Calculated properties

| crystal | symmetry | system | theory | calculated lowest direct bandgap [eV] |
|---|---|---|---|---|
| CuPt-ordered GaAlAs2 | - | at 1.5 GPa | DFT-r2SCAN | 1.444 |
| orthorhombic ZrGeO4 (zirconium germanate) | #65 | - | HSE06@PBE | 3.228 |
| orthorhombic bismuth aluminum oxide (Bi2Al4O9) | #55 | - | PBE0@PBE | 4.719 |
| orthorhombic LaTaN2F2 | #36 | +1.12% shear strain between [001] and [010] | DFT-PBE | 2.673 |